DFT results

| compound | symmetry | theory | result |
|---|---|---|---|
| Au-Pb-Sn compound AuPb<sub>2</sub>Sn | I-42m, #121 | the bands' velocities (r2SCAN, with PBEsol's spin-orbit correction) | unscreened plasma frequency ω<sub>p</sub> from the r²SCAN functional 3.43 eV |
| Sr-In compound SrIn<sub>2</sub> | P6<sub>3</sub>/mmc, #194 | r2SCAN | unscreened plasma frequency ω<sub>p</sub> from the r²SCAN functional 1.61 eV; phonon contribution to the resistivity at 77 K (Ziman formula, r2SCAN meta-GGA) 8.76 uOhm cm; electron transport lifetime τ<sub>tr</sub> at 300 K (Drude model, r2SCAN) 43.9 fs; phonon-limited (1/ρ)(dρ/dT) at T = 300 K from r2SCAN 0.345 % per K; maximum-to-minimum directional resistivity ratio from the r²SCAN functional 2.26; electrical resistivity due to phonon scattering at 300 K in the direction of highest conductivity, calculated with r²SCAN 35.00 uOhm cm |